Computed values

## ordered In0.5Ga0.5As (space group #160)
TASK results
calculated E_g (direct): 0.634 eV
measured: In0.5Ga0.5As (alloy, F-43m): band gap = 0.72 eV (polycrystal, 300 K, direct, n = 5e16 to 2.5e18 cm-3, photoconductivity)

## Ti2TaS5Se (space group #156), at 6 gigapascals
HISS results
calculated band-gap energy: 0.00 eV

## Ti4IrPt (space group #123)
MACE-MPA-0 (machine-learned potential) results
remark: without LO-TO splitting
maximum zone-center phonon frequency (no LO-TO splitting): 354 cm⁻¹

## CsCo2P2 (space group I4/mmm)
PET-OMat-S (machine-learned potential) results
polycrystalline shear modulus in the Voigt-Reuss-Hill approximation: 32.04 GPa
Young's modulus E in the Hill approximation: 79.49 GPa
single-crystal elastic constant C11: 116.8 GPa
single-crystal elastic constant C12: 27.68 GPa
single-crystal elastic constant C13: 30.72 GPa
single-crystal elastic constant C33: 64.06 GPa